First-principles data

transition-state theory on optB88-vdW//r2SCAN+rVV10 predicts that the reaction Hf(NEtMe)4 → HfC12H32N4(H)* (in which the surface's O-H bond parts, with what it took from the surface in brackets; Hf(NEtMe)4 = tetrakis(ethylmethylamido)hafnium) at a full inhibitor layer of trimethoxy(propyl)silane (bound by Si(nPr)(OMe)3 + H* → SiC5H13O2* + CH4O; 2.5 per nm²), less one molecule per cell, on amorphous HfO2 film surface with an areal OH density of 6.7/nm² (1.19 nm² supercell, gas pressure 10 Pa) (remark: not checked against measurements; crowded by its periodic images; one patch of a glass that a learned potential made; with estimated vibrations) has a Arrhenius activation energy of the reaction from the adsorbed state (250 °C) of 0.42 eV and a log10 of the forward rate per site in s⁻¹, ignoring the reverse reaction (250 °C) of 2.4.
transition-state theory on r2SCAN+rVV10 predicts that the reaction MoOCl4 → MoOCl3* + Cl* at a full inhibitor layer of aniline (bound by aniline → C6H6N* + ½ H2; 2.7 per nm²) on clean W(110) (1.48 nm² supercell, gas pressure 10 Pa) (remark: not checked against measurements; with estimated vibrations) has a Arrhenius activation energy of the reaction from the adsorbed state (400 °C) of 2.86 eV, a log10 of the prefactor of the reaction from the adsorbed state in s⁻¹ (400 °C) of 13.2, a log10 of the rate constant of the reaction from the adsorbed state in s⁻¹ (400 °C) of -8.2, a log10 of the reverse rate constant in s⁻¹ (400 °C) of -11.3 and a log10 of the reaction probability per collision (400 °C) of -1.0.
transition-state theory on r2SCAN+rVV10 gives the reaction Ru(acac)(CO)2* + H2 → RuH(CO)2* + Hacac on Cu2O(100) with 5.6 bridging OH per nm² (a model of copper's native oxide), carrying the product of O-H* + Ru(acac)2(CO)2 → O-Ru(acac)(CO)2* + Hacac (1.43 nm² cell, gas at 10 Pa) (remark: not checked against measurements; a lower path may exist; the precursor's own reaction is doubtful; the reference surface relaxed to a lower form; the surface rearranged as it relaxed) a Arrhenius activation energy of the reaction from the adsorbed state (250 °C) of 1.25 eV, a log10 of the prefactor of the reaction from the adsorbed state in s⁻¹ (250 °C) of 12.6, a log10 of the rate constant of the reaction from the adsorbed state in s⁻¹ (250 °C) of 0.5, a log10 of the reverse rate constant in s⁻¹ (250 °C) of -1.0 and a log10 of the reaction probability per collision (250 °C) of -11.8.
transition-state theory on r2SCAN+rVV10 gives the reaction [C4H9S]* + TiI4 → I* + [C4H9S]TiI3 at a full inhibitor layer of butanethiol (bound by BuSH → C4H9S* + ½ H2; 6.1 per nm²) on clean Cu(111) (1.48 nm² supercell, gas pressure 10 Pa) (remark: not checked against measurements; a higher saddle may lie on the way; an inhibitor lifts off the surface, over an unknown barrier; from a constrained structure, not a true saddle; includes a rearrangement of the surface; the top may be a constrained point on the way into the layer; with estimated vibrations) a Arrhenius activation energy of the reaction from the adsorbed state (400 °C) of 2.64 eV, a log10 of the prefactor of the reaction from the adsorbed state in s⁻¹ (400 °C) of 13.1, a log10 of the rate constant of the reaction from the adsorbed state in s⁻¹ (400 °C) of -6.6, a log10 of the reverse rate constant in s⁻¹ (400 °C) of -4.8 and a log10 of the reaction probability per collision (400 °C) of -20.4.
transition-state theory on HSE06-D3(BJ)//r2SCAN+rVV10 predicts that the reaction O-[C3H9Si]* + Hf(NMe2)4 → O-Hf(NMe2)3* + [C3H9Si]NMe2 (Hf(NMe2)4 = tetrakis(dimethylamido)hafnium) at a full inhibitor layer of (dimethylamino)trimethylsilane (bound by SiMe3(NMe2) + H* → SiC3H9* + C2H7N; 2.3 per nm²) on hydroxylated rutile SnO2 (110) slab with 4.7 terminal OH/nm² and 4.7 bridging OH/nm² (1.29 nm² supercell, gas pressure 10 Pa) (remark: not checked against measurements; a higher saddle may lie on the way; an unconfirmed saddle; may be too low, as electrons probably enter the slab's coarsely sampled conduction band; other bonds change too; sensitive to the slab's thickness; the true top may be higher; with estimated vibrations) has a Arrhenius activation energy of the reaction from the adsorbed state (250 °C) of 1.97 eV, a log10 of the rate constant of the reaction from the adsorbed state in s⁻¹ (250 °C) of -9.0 and a log10 of the reaction probability per collision (250 °C) of -23.3.
transition-state theory on r2SCAN+rVV10 predicts that the reaction Ru(tmm)(CO)3 → C7H5O3Ru* + H* (by C-H scission, and then H2O leaves to the gas; Ru(tmm)(CO)3 = tricarbonyl(trimethylenemethane)ruthenium) at a full inhibitor layer of ethanol (bound by EtOH + OH* → C2H5O* + H2O; 5.7 per nm²), less one molecule per cell, on wurtzite CoO(0001) with 5.7 bridging OH per nm² (a model of cobalt's native oxide) (1.40 nm² cell, gas at 10 Pa) (remark: not checked against measurements; from a constrained structure, not a true saddle; the inhibitors move aside, over an unknown barrier; with estimated vibrations) has a Arrhenius activation energy of the reaction from the adsorbed state (250 °C) of 2.01 eV, a log10 of the prefactor of the reaction from the adsorbed state in s⁻¹ (250 °C) of 12.9, a log10 of the rate constant of the reaction from the adsorbed state in s⁻¹ (250 °C) of -6.5 and a log10 of the reaction probability per collision (250 °C) of -21.1.
transition-state theory on r2SCAN+rVV10 predicts that the reaction Ru(tmm)(CO)3 → Ru(tmm)(CO)2* + CO (Ru(tmm)(CO)3 = tricarbonyl(trimethylenemethane)ruthenium) at a full inhibitor layer of aniline (bound by aniline → aniline*; 0.9 per nm²) on amorphous Al2O3 bearing 7.2 fluorine atoms per square nanometer (1.11 nm² supercell, gas pressure 10 Pa) (remark: not checked against measurements; an unconfirmed saddle; one patch of a glass that a learned potential made; the slab has a lower form; with estimated vibrations) has a Arrhenius activation energy of the reaction from the adsorbed state (250 °C) of 1.83 eV, a log10 of the prefactor of the reaction from the adsorbed state in s⁻¹ (250 °C) of 12.8, a log10 of the rate constant of the reaction from the adsorbed state in s⁻¹ (250 °C) of -4.9, a log10 of the reverse rate constant in s⁻¹ (250 °C) of 10.1 and a log10 of the reaction probability per collision (250 °C) of -16.4.
transition-state theory on rev-vdW-DF2//r2SCAN+rVV10 predicts that the reaction Ru(EtCp)2 → C14H17Ru* + H* (by C-H scission; Ru(EtCp)2 = bis(ethylcyclopentadienyl)ruthenium) at a full inhibitor layer of benzenethiol (bound by PhSH → C6H5S* + ½ H2; 1.9 per nm²), less one molecule per cell, on bare Ru(0001) (1.57 nm² cell, gas at 10 Pa) (remark: not checked against measurements; an unconfirmed saddle; the inhibitors move aside, over an unknown barrier; with estimated vibrations) has a Arrhenius activation energy of the reaction from the adsorbed state (250 °C) of 0.64 eV, a log10 of the rate constant of the reaction from the adsorbed state in s⁻¹ (250 °C) of 6.9, a log10 of the reverse rate constant in s⁻¹ (250 °C) of 7.0 and a log10 of the reaction probability per collision (250 °C) of 0.0.